{"compound": "TiTaRu₂", "space_group": "P4/mmm", "system": "uniaxially strained by +1% along [001]", "method": "PBEsol", "volume [Å³/atom]": 14.8}